First-principles data

With PBEsol at r2SCAN's lattice, we obtain for the (Al(Hf) + N(O)) complex in hafnium zirconate [Pc] (polar orthorhombic phase, alternating Hf and Zr (001) planes, +3 charge state, 3-fold coordinated O site, C1 symmetry) a mean distance from N to 2 O neighbours (for the defect's N) of 1.345 Å and a mean distance from Al to 3 O neighbours (for the defect's Al) of 1.836 Å.